Relaxed structures from a DFT study of a neutral N atom on Si's site in clean Si(001)-2×1, strained by −1.5% in its plane

They can include metastable forms and reference structures, such as a clean host or a free molecule. Learned potentials proposed many of the starting structures, and made any amorphous part.

A slab (H32NSi223, net moment 1 μB), relaxed in r2SCAN+rVV10 with the first 64 atoms held:
256
Lattice="15.1441 0 0 0 15.1441 0 0 0 32.5" pbc="T T F"
H 1.122 1.893 6
H 2.664 1.893 6
H 4.908 1.893 6
H 6.45 1.893 6
H 8.694 1.893 6
H 10.236 1.893 6
H 12.48 1.893 6
H 14.022 1.893 6
H 1.122 5.679 6
H 2.664 5.679 6
H 4.908 5.679 6
H 6.45 5.679 6
H 8.694 5.679 6
H 10.236 5.679 6
H 12.48 5.679 6
H 14.022 5.679 6
H 1.122 9.465 6
H 2.664 9.465 6
H 4.908 9.465 6
H 6.45 9.465 6
H 8.694 9.465 6
H 10.236 9.465 6
H 12.48 9.465 6
H 14.022 9.465 6
H 1.122 13.251 6
H 2.664 13.251 6
H 4.908 13.251 6
H 6.45 13.251 6
H 8.694 13.251 6
H 10.236 13.251 6
H 12.48 13.251 6
H 14.022 13.251 6
Si 0 1.893 6.98
Si 3.786 1.893 6.98
Si 7.572 1.893 6.98
Si 11.358 1.893 6.98
Si 0 5.679 6.98
Si 3.786 5.679 6.98
Si 7.572 5.679 6.98
Si 11.358 5.679 6.98
Si 0 9.465 6.98
Si 3.786 9.465 6.98
Si 7.572 9.465 6.98
Si 11.358 9.465 6.98
Si 0 13.251 6.98
Si 3.786 13.251 6.98
Si 7.572 13.251 6.98
Si 11.358 13.251 6.98
Si 0 0 8.354
Si 3.786 0 8.354
Si 7.572 0 8.354
Si 11.358 0 8.354
Si 0 3.786 8.354
Si 3.786 3.786 8.354
Si 7.572 3.786 8.354
Si 11.358 3.786 8.354
Si 0 7.572 8.354
Si 3.786 7.572 8.354
Si 7.572 7.572 8.354
Si 11.358 7.572 8.354
Si 0 11.358 8.354
Si 3.786 11.358 8.354
Si 7.572 11.358 8.354
Si 11.358 11.358 8.354
Si 1.892 0 9.722
Si 5.679 0 9.731
Si 9.467 0 9.722
Si 13.251 0 9.74
Si 1.892 3.787 9.721
Si 5.679 3.786 9.729
Si 9.465 3.787 9.721
Si 13.251 3.787 9.731
Si 1.893 7.572 9.721
Si 5.679 7.572 9.729
Si 9.466 7.572 9.721
Si 13.251 7.572 9.731
Si 1.892 11.357 9.721
Si 5.679 11.358 9.729
Si 9.465 11.357 9.721
Si 13.251 11.357 9.73
Si 1.89 1.895 11.089
Si 5.679 1.895 11.106
Si 9.468 1.895 11.09
Si 13.251 1.901 11.116
Si 1.892 5.68 11.09
Si 5.679 5.679 11.105
Si 9.466 5.68 11.09
Si 13.251 5.679 11.109
Si 1.892 9.464 11.09
Si 5.679 9.465 11.105
Si 9.466 9.465 11.09
Si 13.251 9.465 11.109
Si 1.891 13.25 11.089
Si 5.679 13.249 11.106
Si 9.468 13.249 11.09
Si 13.251 13.243 11.116
Si 0.013 1.902 12.48
Si 3.774 1.895 12.468
Si 7.584 1.895 12.468
Si 11.345 1.904 12.481
Si 0.01 5.68 12.474
Si 3.777 5.68 12.469
Si 7.582 5.679 12.469
Si 11.348 5.68 12.475
Si 0.01 9.464 12.474
Si 3.777 9.465 12.469
Si 7.582 9.464 12.469
Si 11.348 9.464 12.475
Si 0.013 13.241 12.48
Si 3.774 13.249 12.468
Si 7.584 13.249 12.468
Si 11.345 13.24 12.481
Si 0.009 -0.001 13.839
Si 3.765 0 13.837
Si 7.586 0 13.837
Si 11.344 0 13.838
Si 3.772 3.788 13.843
Si 7.594 3.788 13.843
Si 0.012 7.572 13.849
Si 3.768 7.573 13.842
Si 7.582 7.572 13.843
Si 11.338 7.572 13.849
Si 3.772 11.357 13.843
Si 7.594 11.356 13.843
Si 0.028 3.798 13.861
Si 11.337 3.8 13.864
Si 0.028 11.345 13.862
Si 11.337 11.345 13.864
Si 1.885 0 15.237
Si 5.675 0.001 15.173
Si 9.466 0 15.235
Si 13.248 0 15.186
Si 5.684 3.782 15.177
Si 13.256 3.789 15.195
Si 5.674 7.573 15.186
Si 13.246 7.572 15.19
Si 5.684 11.363 15.177
Si 13.257 11.355 15.195
Si 1.913 3.806 15.271
Si 9.452 3.808 15.275
Si 1.893 7.572 15.25
Si 9.455 7.571 15.252
Si 1.914 11.338 15.272
Si 9.452 11.335 15.274
Si 5.681 1.89 16.536
Si 13.253 1.891 16.55
Si 5.679 5.673 16.537
Si 5.679 9.473 16.539
Si 5.682 13.255 16.535
Si 13.253 13.253 16.549
Si 1.887 1.892 16.623
Si 9.475 1.89 16.622
Si 13.25 5.683 16.555
Si 13.251 9.461 16.555
Si 1.888 13.253 16.624
Si 9.475 13.253 16.622
Si 1.918 5.71 16.669
Si 9.434 5.713 16.675
Si 1.919 9.434 16.67
Si 9.436 9.431 16.674
Si 3.824 1.888 17.94
Si 7.54 1.887 17.938
Si 3.826 13.257 17.939
Si 7.54 13.257 17.939
Si 11.405 1.886 17.965
Si 15.103 1.889 17.965
Si 3.88 5.717 18.007
Si 7.471 5.718 18.017
Si 11.393 5.68 17.966
Si 15.107 5.68 17.967
Si 3.88 9.428 18.01
Si 7.473 9.426 18.016
Si 11.394 9.462 17.967
Si 15.108 9.465 17.966
Si 11.404 13.255 17.964
Si 15.102 13.255 17.965
Si 3.869 0 19.313
Si 7.552 0 19.313
Si 15.104 0 19.347
Si 3.822 3.782 19.304
Si 7.501 3.778 19.306
Si 11.399 3.781 19.332
Si 15.058 3.783 19.336
Si 0 7.573 19.332
Si 11.389 7.571 19.332
Si 3.821 11.365 19.305
Si 7.501 11.366 19.306
Si 11.4 11.361 19.332
Si 15.057 11.361 19.336
Si 11.455 15.142 19.349
Si 4.108 7.57 19.47
Si 7.269 7.573 19.481
Si 1.928 0.002 20.58
Si 9.498 0.002 20.586
Si 1.872 3.788 20.571
Si 9.441 3.783 20.577
Si 2.015 7.573 20.564
Si 9.38 7.573 20.56
Si 1.871 11.366 20.572
Si 9.442 11.362 20.577
N 5.69 7.572 20.706
Si 5.717 -0.001 20.774
Si 13.22 3.783 20.829
Si 5.658 3.873 20.758
Si 13.275 7.571 20.824
Si 5.657 11.269 20.758
Si 13.221 11.358 20.829
Si 13.287 -0.001 20.856
Si 1.916 1.898 21.924
Si 9.476 1.895 21.934
Si 1.879 5.688 21.909
Si 9.476 5.689 21.9
Si 5.685 5.965 21.941
Si 5.69 9.177 21.939
Si 1.88 9.463 21.902
Si 9.475 9.457 21.901
Si 1.912 13.254 21.932
Si 9.475 13.251 21.93
Si 5.697 1.934 22.177
Si 13.239 5.679 22.239
Si 13.238 9.462 22.239
Si 5.693 13.21 22.177
Si 13.256 1.904 22.264
Si 13.258 13.236 22.266
Si 7.608 5.659 23.328
Si 3.747 5.882 23.34
Si 3.748 9.269 23.333
Si 7.605 9.493 23.331
Si 3.728 1.781 23.447
Si 7.666 13.141 23.449
Si 11.241 1.798 23.513
Si 0.143 2.009 23.49
Si 7.665 2.012 23.455
Si 0.108 5.568 23.479
Si 11.23 5.797 23.482
Si 11.229 9.341 23.483
Si 0.111 9.56 23.472
Si 0.138 13.117 23.505
Si 11.238 13.34 23.507
Si 3.728 13.369 23.453
Si 2.932 3.84 24.118
Si 2.933 11.308 24.117
Si 8.539 0.004 24.217
Si 10.308 3.809 24.219
Si 1.035 7.564 24.179
Si 8.559 7.576 24.176
Si 10.309 11.331 24.221
Si 1.024 15.135 24.221
Si 0.731 3.811 24.94
Si 8.045 3.861 24.877
Si 3.258 7.578 24.923
Si 0.73 11.312 24.943
Si 8.046 11.295 24.877
Si 3.247 0.004 24.956
Si 10.75 7.57 24.998
Si 10.744 15.14 24.978

A slab (H32NSi223, net moment 1 μB), relaxed in r2SCAN+rVV10 with the first 64 atoms held:
256
Lattice="15.1441 0 0 0 15.1441 0 0 0 32.5" pbc="T T F"
H 1.122 1.893 6
H 2.664 1.893 6
H 4.908 1.893 6
H 6.45 1.893 6
H 8.694 1.893 6
H 10.236 1.893 6
H 12.48 1.893 6
H 14.022 1.893 6
H 1.122 5.679 6
H 2.664 5.679 6
H 4.908 5.679 6
H 6.45 5.679 6
H 8.694 5.679 6
H 10.236 5.679 6
H 12.48 5.679 6
H 14.022 5.679 6
H 1.122 9.465 6
H 2.664 9.465 6
H 4.908 9.465 6
H 6.45 9.465 6
H 8.694 9.465 6
H 10.236 9.465 6
H 12.48 9.465 6
H 14.022 9.465 6
H 1.122 13.251 6
H 2.664 13.251 6
H 4.908 13.251 6
H 6.45 13.251 6
H 8.694 13.251 6
H 10.236 13.251 6
H 12.48 13.251 6
H 14.022 13.251 6
Si 0 1.893 6.98
Si 3.786 1.893 6.98
Si 7.572 1.893 6.98
Si 11.358 1.893 6.98
Si 0 5.679 6.98
Si 3.786 5.679 6.98
Si 7.572 5.679 6.98
Si 11.358 5.679 6.98
Si 0 9.465 6.98
Si 3.786 9.465 6.98
Si 7.572 9.465 6.98
Si 11.358 9.465 6.98
Si 0 13.251 6.98
Si 3.786 13.251 6.98
Si 7.572 13.251 6.98
Si 11.358 13.251 6.98
Si 0 0 8.354
Si 3.786 0 8.354
Si 7.572 0 8.354
Si 11.358 0 8.354
Si 0 3.786 8.354
Si 3.786 3.786 8.354
Si 7.572 3.786 8.354
Si 11.358 3.786 8.354
Si 0 7.572 8.354
Si 3.786 7.572 8.354
Si 7.572 7.572 8.354
Si 11.358 7.572 8.354
Si 0 11.358 8.354
Si 3.786 11.358 8.354
Si 7.572 11.358 8.354
Si 11.358 11.358 8.354
Si 1.891 0 9.722
Si 5.679 0 9.731
Si 9.466 0 9.722
Si 13.251 0 9.74
Si 1.893 3.787 9.721
Si 5.679 3.786 9.728
Si 9.466 3.787 9.721
Si 13.251 3.787 9.731
Si 1.892 7.572 9.721
Si 5.679 7.572 9.729
Si 9.465 7.572 9.721
Si 13.251 7.572 9.731
Si 1.893 11.357 9.721
Si 5.679 11.358 9.728
Si 9.466 11.357 9.721
Si 13.251 11.357 9.731
Si 1.89 1.895 11.09
Si 5.679 1.895 11.106
Si 9.467 1.895 11.089
Si 13.251 1.901 11.116
Si 1.892 5.68 11.09
Si 5.679 5.679 11.104
Si 9.466 5.68 11.09
Si 13.251 5.679 11.109
Si 1.892 9.464 11.09
Si 5.679 9.465 11.105
Si 9.466 9.464 11.09
Si 13.251 9.465 11.109
Si 1.89 13.249 11.09
Si 5.679 13.249 11.106
Si 9.468 13.25 11.089
Si 13.252 13.243 11.116
Si 0.013 1.904 12.481
Si 3.774 1.895 12.468
Si 7.584 1.895 12.469
Si 11.345 1.903 12.48
Si 0.01 5.68 12.475
Si 3.776 5.68 12.469
Si 7.581 5.679 12.469
Si 11.348 5.68 12.474
Si 0.011 9.464 12.475
Si 3.776 9.465 12.469
Si 7.581 9.464 12.469
Si 11.348 9.464 12.474
Si 0.013 13.24 12.481
Si 3.774 13.249 12.468
Si 7.584 13.249 12.468
Si 11.345 13.242 12.48
Si 0.014 0 13.838
Si 3.771 0 13.837
Si 7.593 0 13.837
Si 11.349 0.001 13.839
Si 3.764 3.788 13.843
Si 7.586 3.787 13.843
Si 0.021 7.572 13.85
Si 3.776 7.572 13.843
Si 7.589 7.572 13.842
Si 11.346 7.572 13.849
Si 3.764 11.357 13.843
Si 7.586 11.356 13.843
Si 0.021 3.799 13.864
Si 11.33 3.799 13.861
Si 0.022 11.344 13.864
Si 11.33 11.346 13.861
Si 1.892 0 15.235
Si 5.683 0 15.173
Si 9.473 0 15.237
Si 13.254 0 15.185
Si 5.674 3.782 15.177
Si 13.246 3.789 15.194
Si 5.684 7.571 15.186
Si 13.256 7.572 15.19
Si 5.674 11.362 15.177
Si 13.246 11.355 15.194
Si 1.906 3.809 15.274
Si 9.444 3.806 15.271
Si 1.903 7.573 15.252
Si 9.465 7.572 15.25
Si 1.907 11.336 15.275
Si 9.445 11.338 15.271
Si 5.676 1.889 16.535
Si 13.249 1.891 16.549
Si 5.679 5.672 16.539
Si 5.679 9.471 16.538
Si 5.676 13.254 16.536
Si 13.249 13.253 16.549
Si 1.883 1.891 16.622
Si 9.47 1.891 16.623
Si 13.252 5.683 16.554
Si 13.252 9.461 16.554
Si 1.883 13.254 16.622
Si 9.471 13.253 16.623
Si 1.923 5.714 16.675
Si 9.439 5.71 16.67
Si 1.924 9.431 16.676
Si 9.44 9.434 16.669
Si 3.818 1.887 17.94
Si 7.532 1.887 17.939
Si 3.818 13.257 17.939
Si 7.534 13.256 17.939
Si 11.4 1.889 17.965
Si 15.098 1.889 17.963
Si 3.886 5.719 18.018
Si 7.478 5.716 18.01
Si 11.395 5.679 17.966
Si 15.108 5.682 17.966
Si 3.887 9.425 18.019
Si 7.478 9.427 18.007
Si 11.395 9.464 17.966
Si 15.109 9.465 17.966
Si 11.4 13.255 17.965
Si 15.097 13.258 17.964
Si 3.807 0 19.313
Si 7.489 0 19.313
Si 11.399 0 19.346
Si 15.047 0.001 19.347
Si 3.857 3.778 19.307
Si 7.536 3.779 19.305
Si 11.445 3.783 19.336
Si 15.103 3.783 19.331
Si 11.359 7.571 19.33
Si 15.113 7.573 19.331
Si 3.857 11.366 19.306
Si 7.536 11.363 19.304
Si 11.444 11.361 19.336
Si 15.103 11.363 19.332
Si 4.09 7.571 19.484
Si 7.251 7.574 19.469
Si 9.429 -0.001 20.578
Si 1.916 3.781 20.577
Si 9.487 3.78 20.572
Si 1.978 7.57 20.56
Si 9.344 7.572 20.562
Si 1.916 11.362 20.577
Si 9.485 11.356 20.572
Si 1.86 15.141 20.585
N 5.668 7.573 20.707
Si 5.642 0.001 20.775
Si 13.281 3.786 20.828
Si 5.701 3.874 20.759
Si 13.228 7.573 20.823
Si 5.701 11.272 20.758
Si 13.281 11.361 20.828
Si 13.217 0.001 20.855
Si 1.88 1.891 21.931
Si 9.445 1.891 21.93
Si 1.88 5.686 21.901
Si 9.478 5.683 21.901
Si 5.668 5.965 21.94
Si 5.674 9.179 21.94
Si 1.881 9.456 21.898
Si 9.478 9.456 21.909
Si 1.881 13.249 21.935
Si 9.442 13.247 21.923
Si 5.665 1.933 22.179
Si 13.264 5.683 22.237
Si 13.262 9.465 22.238
Si 5.661 13.211 22.178
Si 13.245 1.907 22.265
Si 13.247 13.24 22.264
Si 3.751 5.651 23.33
Si 7.611 5.876 23.333
Si 7.611 9.26 23.34
Si 3.749 9.483 23.326
Si 3.69 2.001 23.448
Si 7.631 13.363 23.448
Si 0.118 1.804 23.511
Si 7.63 1.774 23.454
Si 11.22 2.026 23.501
Si 11.247 5.586 23.468
Si 0.126 5.803 23.486
Si 0.127 9.347 23.481
Si 11.249 9.576 23.478
Si 3.693 13.132 23.455
Si 11.214 13.135 23.488
Si 0.116 13.347 23.516
Si 8.431 3.835 24.115
Si 8.429 11.303 24.116
Si 10.334 0.009 24.221
Si 1.047 3.813 24.224
Si 2.797 7.568 24.176
Si 10.323 7.58 24.179
Si 1.051 11.335 24.218
Si 2.817 15.139 24.22
Si 3.31 3.848 24.874
Si 10.634 3.833 24.938
Si 8.1 7.565 24.924
Si 3.313 11.282 24.875
Si 10.628 11.333 24.938
Si 0.612 0.004 24.982
Si 0.606 7.575 24.999
Si 8.112 15.139 24.958

A slab (H32NSi223, net moment 1 μB), relaxed in r2SCAN+rVV10 with the first 64 atoms held:
256
Lattice="15.1441 0 0 0 15.1441 0 0 0 32.5" pbc="T T F"
H 1.122 1.893 6
H 2.664 1.893 6
H 4.908 1.893 6
H 6.45 1.893 6
H 8.694 1.893 6
H 10.236 1.893 6
H 12.48 1.893 6
H 14.022 1.893 6
H 1.122 5.679 6
H 2.664 5.679 6
H 4.908 5.679 6
H 6.45 5.679 6
H 8.694 5.679 6
H 10.236 5.679 6
H 12.48 5.679 6
H 14.022 5.679 6
H 1.122 9.465 6
H 2.664 9.465 6
H 4.908 9.465 6
H 6.45 9.465 6
H 8.694 9.465 6
H 10.236 9.465 6
H 12.48 9.465 6
H 14.022 9.465 6
H 1.122 13.251 6
H 2.664 13.251 6
H 4.908 13.251 6
H 6.45 13.251 6
H 8.694 13.251 6
H 10.236 13.251 6
H 12.48 13.251 6
H 14.022 13.251 6
Si 0 1.893 6.98
Si 3.786 1.893 6.98
Si 7.572 1.893 6.98
Si 11.358 1.893 6.98
Si 0 5.679 6.98
Si 3.786 5.679 6.98
Si 7.572 5.679 6.98
Si 11.358 5.679 6.98
Si 0 9.465 6.98
Si 3.786 9.465 6.98
Si 7.572 9.465 6.98
Si 11.358 9.465 6.98
Si 0 13.251 6.98
Si 3.786 13.251 6.98
Si 7.572 13.251 6.98
Si 11.358 13.251 6.98
Si 0 0 8.354
Si 3.786 0 8.354
Si 7.572 0 8.354
Si 11.358 0 8.354
Si 0 3.786 8.354
Si 3.786 3.786 8.354
Si 7.572 3.786 8.354
Si 11.358 3.786 8.354
Si 0 7.572 8.354
Si 3.786 7.572 8.354
Si 7.572 7.572 8.354
Si 11.358 7.572 8.354
Si 0 11.358 8.354
Si 3.786 11.358 8.354
Si 7.572 11.358 8.354
Si 11.358 11.358 8.354
Si 1.891 0 9.721
Si 5.679 0.002 9.729
Si 9.467 0.001 9.722
Si 13.251 0.007 9.737
Si 1.892 3.787 9.721
Si 5.679 3.786 9.728
Si 9.465 3.786 9.72
Si 13.251 3.787 9.73
Si 1.893 7.57 9.721
Si 5.679 7.57 9.729
Si 9.466 7.57 9.721
Si 13.251 7.57 9.732
Si 1.892 11.358 9.722
Si 5.679 11.358 9.729
Si 9.466 11.357 9.722
Si 13.251 11.357 9.732
Si 1.89 1.895 11.09
Si 5.679 1.896 11.106
Si 9.469 1.895 11.091
Si 13.251 1.905 11.119
Si 1.891 5.677 11.092
Si 5.679 5.677 11.105
Si 9.466 5.677 11.092
Si 13.251 5.676 11.11
Si 1.891 9.463 11.09
Si 5.679 9.463 11.103
Si 9.467 9.462 11.09
Si 13.251 9.461 11.11
Si 1.887 13.252 11.091
Si 5.679 13.252 11.104
Si 9.47 13.252 11.09
Si 13.251 13.251 11.108
Si 0.015 1.906 12.483
Si 3.774 1.897 12.468
Si 7.585 1.896 12.468
Si 11.344 1.907 12.486
Si 0.009 5.674 12.477
Si 3.777 5.676 12.471
Si 7.581 5.676 12.471
Si 11.349 5.674 12.475
Si 0.01 9.458 12.476
Si 3.777 9.462 12.467
Si 7.582 9.461 12.467
Si 11.348 9.459 12.477
Si 0.005 13.25 12.478
Si 11.351 13.248 12.478
Si 3.774 13.255 12.465
Si 7.584 13.255 12.465
Si 0.007 0.007 13.845
Si 3.766 0.005 13.839
Si 7.585 0.004 13.84
Si 11.343 0.005 13.843
Si 3.773 3.785 13.848
Si 7.594 3.784 13.847
Si 3.769 7.569 13.841
Si 7.581 7.568 13.842
Si 0.014 11.35 13.849
Si 3.771 11.36 13.832
Si 7.595 11.359 13.831
Si 0.033 3.796 13.873
Si 11.334 3.8 13.875
Si 0.01 7.563 13.852
Si 11.338 7.562 13.851
Si 11.35 11.35 13.852
Si 1.887 0.01 15.24
Si 5.674 0.011 15.18
Si 9.464 0.008 15.24
Si 13.245 0.002 15.194
Si 5.685 3.777 15.182
Si 13.257 3.782 15.203
Si 1.894 7.561 15.249
Si 5.674 7.57 15.187
Si 13.245 7.559 15.196
Si 9.465 11.35 15.246
Si 13.256 11.337 15.204
Si 1.9 11.353 15.241
Si 5.685 11.371 15.161
Si 1.921 3.809 15.286
Si 9.447 3.809 15.286
Si 9.454 7.56 15.25
Si 5.679 5.666 16.54
Si 5.679 9.484 16.518
Si 13.256 13.245 16.543
Si 5.681 13.26 16.529
Si 1.896 1.894 16.642
Si 5.681 1.895 16.556
Si 9.466 1.893 16.639
Si 13.245 1.89 16.569
Si 13.256 5.671 16.566
Si 9.462 9.448 16.627
Si 13.246 9.438 16.574
Si 1.89 9.453 16.621
Si 1.889 13.255 16.611
Si 9.473 13.253 16.612
Si 1.941 5.709 16.692
Si 9.416 5.708 16.694
Si 3.833 9.465 17.933
Si 7.519 9.46 17.943
Si 11.403 13.237 17.949
Si 3.823 13.27 17.93
Si 7.539 13.268 17.932
Si 3.831 1.904 17.974
Si 7.535 1.903 17.971
Si 11.391 1.88 17.988
Si 15.104 1.88 17.976
Si 3.906 5.732 18.042
Si 7.448 5.732 18.046
Si 11.389 5.657 17.966
Si 15.12 5.665 17.975
Si 11.379 9.431 17.978
Si 15.115 9.436 17.97
Si 15.109 13.238 17.953
Si 11.361 7.526 19.348
Si 11.396 11.346 19.322
Si 15.061 11.341 19.321
Si 3.82 11.37 19.276
Si 7.495 11.369 19.28
Si 3.873 15.141 19.328
Si 7.545 15.142 19.327
Si 11.448 15.111 19.343
Si 15.109 15.121 19.339
Si 3.834 3.794 19.362
Si 7.477 3.789 19.359
Si 11.379 3.778 19.361
Si 15.065 3.772 19.352
Si 0.036 7.545 19.354
Si 4.142 7.669 19.406
Si 7.227 7.661 19.422
N 5.68 7.94 20.353
Si 1.871 3.779 20.609
Si 9.418 3.794 20.624
Si 9.328 7.527 20.569
Si 2.075 7.552 20.582
Si 1.877 11.352 20.55
Si 9.431 11.362 20.554
Si 1.925 15.137 20.584
Si 9.498 15.127 20.591
Si 5.651 11.274 20.737
Si 13.22 3.753 20.833
Si 13.276 7.531 20.812
Si 13.223 11.32 20.809
Si 5.717 15.086 20.803
Si 13.286 15.083 20.834
Si 5.654 3.734 20.855
Si 5.675 9.125 21.752
Si 9.48 9.439 21.846
Si 1.905 1.875 21.949
Si 9.47 1.876 21.937
Si 1.881 9.456 21.893
Si 1.905 13.233 21.914
Si 9.463 13.23 21.949
Si 1.935 5.669 21.964
Si 9.415 5.68 22.01
Si 13.256 1.839 22.225
Si 13.249 5.646 22.247
Si 13.247 9.424 22.215
Si 5.691 13.157 22.175
Si 5.687 1.814 22.258
Si 13.258 13.18 22.261
Si 5.703 5.451 22.448
Si 7.592 9.289 23.2
Si 3.79 9.144 23.275
Si 11.228 9.316 23.431
Si 3.714 13.271 23.427
Si 3.687 1.688 23.521
Si 11.263 1.735 23.479
Si 7.705 1.842 23.491
Si 0.105 1.92 23.488
Si 0.105 5.499 23.508
Si 11.252 5.771 23.521
Si 0.117 9.492 23.451
Si 0.141 13.034 23.495
Si 7.637 12.975 23.481
Si 11.246 13.3 23.527
Si 3.679 5.674 23.565
Si 7.673 5.347 23.667
Si 2.959 11.175 24.053
Si 8.554 7.397 24.173
Si 1.025 7.494 24.201
Si 10.268 11.284 24.175
Si 1.003 15.048 24.227
Si 8.569 14.954 24.229
Si 2.767 3.672 24.298
Si 10.41 3.735 24.271
Si 8.004 11.071 24.819
Si 0.765 11.227 24.936
Si 0.541 3.7 24.994
Si 3.244 7.537 24.953
Si 10.749 7.575 24.99
Si 3.217 15.015 24.975
Si 10.776 15.097 24.992
Si 8.228 3.552 25.085
